Crystal  Space group  Functional  Mean interband ε2 from 800 to 2500 nm
Ba₂Zn₄Ge₃Si  P4̄m2, no. 115  DFT (r2SCAN)  16
erbium iridium silicide (ErIr₂Si₂)  I4/mmm, no. 139  DFT (r2SCAN)  22
ZrTiSbAs  P3̄m1, no. 164  DFT (r2SCAN)  33
barium gallium germanide (Ba₂Ga₅Ge₃)  P4̄m2, no. 115  DFT (r2SCAN)  33
intermetallic CaLa₃Sn₁₂  P4/mmm, no. 123  DFT (r2SCAN)  53
zirconium titanium tin carbide (ZrTiSnC)  P6₃mc, no. 186  DFT (r2SCAN)  25
nickel bismuth sulfide (Ni₂BiS)  Pmma, no. 51  r²SCAN+rVV10  20
lanthanum scandium copper germanide (La₂ScCu₃Ge₄)  P4̄m2, no. 115  DFT (r2SCAN)  25
HfRuPdGa  I-4m2  DFT (r2SCAN)  18
platinum zinc silicide (Pt₈Zn₂Si)  C2/m, no. 12  DFT (r2SCAN)  52
La₃Ge₃Cl₂  C2/m, no. 12  r²SCAN+rVV10  9.8
intermetallic Mg₂Pd₅Bi  Pbam, no. 55  DFT (r2SCAN)  48